Simulation summary

formula; case; theory; remark; result
solid Cr(C8H11)2 (C8H11 has SMILES CC1(C)C=C[CH-]C=C1); molecular crystal, space group P212121, 4 formula units per primitive cell; r²SCAN-D4//rev-vdW-DF2; the same calculation in rev-vdW-DF2 missed its lab check on differences between like compounds; "static sublimation energy (no vibrations) 82.9 kJ/mol; sublimation enthalpy at 298 K (estimated as the static energy minus 2RT) 78.0 kJ/mol; D4 dispersion part of the static sublimation energy 60.3 kJ/mol"
amorphous SnO2; one N2 molecule, at one cell's lowest site, centred 2.13 Å from the nearest atom of the undisturbed glass, closest contact N to Sn 2.26 Å, at rest; r²SCAN+rVV10; "a learned potential made the glass; for the intact gas, which may also react with the glass"; "Bader charge of the molecule -0.11 e; bond length in the molecule 1.110 Å; largest displacement of an atom of the glass 0.38 Å; strain energy of the glass 0.68 eV"